Calculated properties

crystal & space group & theory & result \\
\hline
MoNaO8P2 & No. 19 & r²SCAN+U & minimum P–O interatomic distance 1.48 Å; minimum Mo–O interatomic distance 1.67 Å; minimum Na–O interatomic distance 2.26 Å \\
Ru2Sc3Zn & No. 164 & r²SCAN & minimum Sc–Ru interatomic distance 2.69 Å; minimum Sc–Zn interatomic distance 2.80 Å \\
TlSnGe2Br8 & P-1 & r²SCAN+rVV10 & minimum Ge–Br interatomic distance 2.47 Å; minimum Sn–Br interatomic distance 2.77 Å; minimum Tl–Br interatomic distance 3.23 Å \\
PtRh6W5 & No. 71 & r²SCAN & minimum W–Rh interatomic distance 2.71 Å; minimum Rh–Pt interatomic distance 2.76 Å \\
Ag3F6I2Sn & No. 12 & r²SCAN & minimum Sn–F interatomic distance 1.98 Å; minimum Ag–F interatomic distance 2.49 Å; minimum Ag–I interatomic distance 2.72 Å \\
C14H15Cl2HgN3 & No. 2 & r²SCAN+rVV10 & minimum H–C interatomic distance 1.08 Å; minimum N–C interatomic distance 1.30 Å; shortest C–C distance 1.37 Å; minimum N–Hg interatomic distance 2.17 Å; minimum Hg–Cl interatomic distance 2.37 Å; minimum H–Cl interatomic distance 2.58 Å \\
Bi2NiPdSc2 & No. 6 & r²SCAN & minimum Sc–Ni interatomic distance 2.68 Å; minimum Ni–Bi interatomic distance 2.69 Å; minimum Sc–Pd interatomic distance 2.74 Å; minimum Pd–Bi interatomic distance 2.77 Å \\
C10H23NO4 & No. 2 & r²SCAN+rVV10 & minimum H–O interatomic distance 0.97 Å; minimum C–H interatomic distance 1.08 Å; shortest C–C distance 1.39 Å; minimum C–N interatomic distance 1.49 Å \\
Nd2O9W2 & No. 14 & r²SCAN & minimum W–O interatomic distance 1.79 Å; minimum Nd–O interatomic distance 2.36 Å \\
Ni3Sb5Sn & No. 10 & r²SCAN & minimum Ni–Sb interatomic distance 2.53 Å; minimum Ni–Sn interatomic distance 2.57 Å \\
K4Ni3F10 & I4/mmm & r²SCAN+U & minimum Ni–F interatomic distance 1.99 Å; minimum K–F interatomic distance 2.62 Å \\
Co2GaTi & No. 123 & r²SCAN & minimum Co–Ga interatomic distance 2.52 Å; minimum Co–Ti interatomic distance 2.52 Å \\
C16H15NO5S & No. 2 & r²SCAN+rVV10 & minimum H–N interatomic distance 1.03 Å; minimum C–H interatomic distance 1.08 Å; minimum C–O interatomic distance 1.22 Å; shortest C–C distance 1.38 Å; minimum C–N interatomic distance 1.40 Å; minimum O–S interatomic distance 1.44 Å \\
Mn5Ni & No. 38 & r²SCAN & shortest Mn–Mn distance 2.51 Å; minimum Mn–Ni interatomic distance 2.59 Å \\
Cl8Hg2MnRb & No. 2 & r²SCAN+U+rVV10 & minimum Mn–Cl interatomic distance 2.26 Å; minimum Hg–Cl interatomic distance 2.49 Å; minimum Rb–Cl interatomic distance 3.34 Å \\
Cs2PbCuF6 & I4/mmm & r²SCAN+U & minimum Cu–F interatomic distance 1.94 Å; minimum Pb–F interatomic distance 2.40 Å; minimum Cs–F interatomic distance 3.11 Å \\
CuIr3La2Si4 & No. 115 & r²SCAN & minimum Ir–Si interatomic distance 2.43 Å; minimum Cu–Si interatomic distance 2.47 Å; minimum La–Ir interatomic distance 3.22 Å \\
Hf3TaZn2 & No. 123 & r²SCAN & minimum Hf–Zn interatomic distance 2.86 Å; minimum Hf–Ta interatomic distance 2.96 Å \\
Ba3GaO5 & No. 140 & r²SCAN & minimum Ga–O interatomic distance 1.85 Å; minimum Ba–O interatomic distance 2.61 Å \\
Au2Ba2Sn & No. 15 & r²SCAN & shortest Au–Au distance 2.85 Å; minimum Au–Sn interatomic distance 2.90 Å; minimum Ba–Au interatomic distance 3.35 Å \\
Ni2Pd6Ti & No. 12 & r²SCAN & minimum Ti–Pd interatomic distance 2.56 Å; minimum Ni–Pd interatomic distance 2.63 Å \\
BLaRu2Sn2 & No. 123 & r²SCAN & minimum Ru–B interatomic distance 2.14 Å; minimum Ru–Sn interatomic distance 2.70 Å; minimum La–B interatomic distance 3.06 Å \\
Cu2InTm2 & No. 127 & r²SCAN & shortest Cu–Cu distance 2.53 Å; minimum Tm–Cu interatomic distance 2.84 Å; minimum Cu–In interatomic distance 2.94 Å \\
MgNTi3 & No. 221 & r²SCAN & minimum Ti–N interatomic distance 2.09 Å; minimum Mg–Ti interatomic distance 2.95 Å \\
IrNi5Zn6 & No. 65 & r²SCAN & minimum Ni–Zn interatomic distance 2.43 Å; minimum Ir–Zn interatomic distance 2.54 Å \\
Ag2Au5Sb & No. 65 & r²SCAN & minimum Ag–Au interatomic distance 2.89 Å; minimum Au–Sb interatomic distance 2.89 Å \\
Cs3AuGe4 & Pmmn & r²SCAN & shortest Ge–Ge distance 2.54 Å; minimum Au–Ge interatomic distance 2.62 Å; minimum Cs–Au interatomic distance 3.61 Å \\
Sc5Ir6Ga & Immm & r²SCAN & minimum Sc–Ir interatomic distance 2.70 Å; minimum Ir–Ga interatomic distance 2.73 Å \\
CaMn4P12 & No. 204 & r²SCAN & shortest P–P distance 2.28 Å; minimum Mn–P interatomic distance 2.32 Å; minimum Ca–P interatomic distance 3.05 Å \\
La6Au5Ga & Immm & r²SCAN & minimum La–Au interatomic distance 3.17 Å; minimum La–Ga interatomic distance 3.28 Å \\
WCrPt6 & P4/mmm & r²SCAN & shortest Pt–Pt distance 2.74 Å; minimum W–Pt interatomic distance 2.74 Å; minimum Cr–Pt interatomic distance 2.78 Å \\
Pd2Sc5 & No. 66 & r²SCAN & minimum Sc–Pd interatomic distance 2.62 Å \\